Computed values

Sc incorporated on the Hf sublattice neighboring Ti incorporated on the Hf sublattice in m-hafnium oxide was studied in DFT-HSE06 (remark: the host may rearrange around Sc_Hf–Ti_Hf(+1)), where its pair binding energy for Sc_Hf^0 + Ti_Hf^+1 → (Sc_Hf-Ti_Hf)^+1 (energy cost of separating the pair) equals 0.11 eV.